Simulation summary

Sr2TaNO3 in No. 63 (-3.6% biaxial strain in the (010) plane, other dimensions held) was studied in r2SCAN meta-GGA, where its mean in-plane stress (negative in compression) equals -14.70 GPa.